Simulation summary

Calculations on ZrO₂ (111̄) [P2₁/c] on TaON (111̄) [P2₁/c] with r²SCAN+rVV10 yield a work of separation of 2.83 J m-2, a closest atomic contact across the interface of 2.01 Å and an interface dipole of -0.439 eV.